First-principles data

Na$_{2}$ScTlCl$_{6}$ (R3), neutral chlorine self-interstitial, pure-element reservoirs, 40-atom supercell | DFT-PBEsol | energy of formation 0.53 eV
BaPt$_{2}$Al$_{2}$ (I4/mmm), (101) facet, 8.0 Å thick | WC | work function φ 3.67 eV
CsSc$_{2}$F$_{7}$ (Cmmm), neutral fluorine-site vacancy (site 2 of 3), pure-element reservoirs, 30-atom supercell | DFT (r2SCAN) | energy of formation 6.88 eV
WRh$_{2}$Co (Amm2), aluminum dopant on a cobalt site, 1 of 8 replaced | DFT-PBEsol | unit cell dimension a 4.252 Å | b 5.372 Å | lattice constant c 9.246 Å | avg. dopant–NN distance (12 neighbors) 2.685 Å | change in cell volume per atom 0.884 %
3R-calcium digermanide (R$\bar{3}$m), (11$\bar{2}$0) facet, 5.9 Å thick | DFT (r2SCAN) | density of states N(E) averaged over approximately E$_{F}$ ± 0.2 eV 0.783 states/eV per atom
Mg$_{3}$HfTi$_{2}$N$_{6}$ (C2/m), (010) facet, 13.8 Å thick | optB88-vdW | EA 3.70 eV
Sc$_{6}$CN$_{2}$, (100)-oriented slab, thickness: approx. 14 Å, indexing: ordered cell, substitution: Ga for outermost Sc | hybrid DFT (HSE06) | work function φ 4.14 eV
Zr$_{2}$ZnPd$_{8}$Ag (I4mm), middle one of the dopant pairs | MACE-MPA-0 (machine-learned potential) (remark: doubtful: the result may have an error that comes from the set-up or the analysis) | pair binding energy (negative = bound) -0.991 eV
InGaTeS (Ima2) | DFT-PBEsol | cell volume per atom 25.6 Å^3/atom
YZn4Ga2 (Cmmm), (100) surface, 10.1 Å film | DFT (r2SCAN) | nearest-neighbor distance averaged over all atoms 2.597 Å | film thickness t from the outermost nuclear positions 8.537 Å | smallest interatomic separation 2.399 Å
ZrRuI$_{6}$ (P31m), yttrium dopant on a zirconium site, 1 of 6 replaced | DD-r²SCANH (remark: doubtful) | calculated maximum gap around the Fermi energy 1.345 eV
W$_{5}$Ta$_{2}$Mo$_{2}$ (Immm) | EAM (force field) | cell volume per atom 16.2 Å^3/atom